Computed values

## Ga₃As₂Sb in Imm2
PBE0@PBE results
calculated minimum direct band gap: 1.334 eV

## In3GaSe3S in Pm, sheet, 2 layers
r2SCAN+D3(BJ) results
remark: doubtful
directionally averaged hole effective mass (harmonic mean): 3.308 m_0

## InGaSe₂ in R3m, neutral interstitial In (Inᵢ), biaxial ε∥ = -1.6%, (0001) plane in the ordered lattice's basis, cell size 28 atoms, μi at pure-element values
PET-OMat-S (machine-learned potential) results
remark: doubtful: it includes the strain energy of another functional's geometry
energy of formation: 2.07 eV

## (100) HfWO₄ surface in P2₁, 9.8 Å slab
GGA-PBEsol results
surface energy γ: 1.27 J/m2

## KNaLi₆Pb₂O₈ in P1
PBE0 results
remark: doubtful
calculated width of the largest electronic gap close to EF: 3.591 eV

## MgZnO2 in P-4m2, neutral Mg vacancy, 32-atom cell, from the pure elements
MACE-MPA-0 (machine-learned potential) results
energy of formation: 6.81 eV

## rutile SnO2 in P42/mnm, (100) surface, 4.8 Å film
PW91 results
valence band maximum below the vacuum level: 7.79 eV
experiment: SnO2 (P42/mnm): ionisation energy = 8.6 eV

## gallium telluride (GaTe) in R3m, sheet, 2-layer slab
r2SCAN+D3(BJ) results
remark: doubtful: it includes the strain energy of another functional's geometry
cleavage energy: 0.24 J/m2